[r2SCAN meta-GGA] AuInTe2 [I-42m]: volume = 34.9 Å³ per atom
[PBEsol+SOC] PrMn2SiGe [Cmcm]: net magnetic moment = 1.03 μB per atom